At the PET-MAD (a learned potential) level, a (10-14) grain boundary in Ru with C in hole 1 and S for its tight atom shows an energy of segregation per defect of -1.05 eV, a γGB of 0.329 J/m^2 and an excess volume of 0.613 Å.
At the PET-MAD (a learned potential) level, Ga hopping along Si⁰-Si²⁺-O at a Si(111)/SiO2 interface, model A (entry 70: Si-Si 2.31 Å, Si-O-Si 148°) at -7.0% strain shows a defect formation energy relative to the atom in c-Si of 1.77 eV and a reaction energy ΔE for the diffusion step of 1.03 eV.